First-principles data

When Zr substituting for C in zinc-blende SiC (1×10²⁰ cm⁻³ defects in the +2 charge state, Zr displaced on relaxation into an interstitial–vacancy-like pair, without phonon–carrier scattering) is calculated with r²SCAN + T-matrix and Boltzmann transport (remark: this method missed its lab check on dopants that give free carriers; the defect's scattering is probably a little low; may not be converged in the phonon mesh), the κ_L (300 K, boundary MFP 20 nm) is 23.4 W/m-K, the κ_L (300 K, boundary MFP 100 nm) is 41.6 W/m-K and the κ_L (300 K, boundary MFP 1000 nm) is 63.2 W/m-K.